## Li2Ti9N12 (C2/m)
DFT (PBEsol) results
bulk modulus K: 157 GPa

## Mg(OH)2 (Fd-3m)
r2SCAN meta-GGA results
net spin moment: 0.00 μ_B/atom

## rhombohedral CaSnS2 (calcium tin sulfide) (R-3m), interstitial H
r2SCAN+rVV10, against HSE06's band edges results
donor ionisation energy (EC − ED): 1.23 eV
defect acceptor level above the valence band edge: 0.57 eV
trap depth of the deepest defect level, relative to the nearest band edge: 0.57 eV

## trigonal Na2RhF6 (sodium rhodium fluoride) (P-31m)
r2SCAN meta-GGA results
bulk modulus K: 49 GPa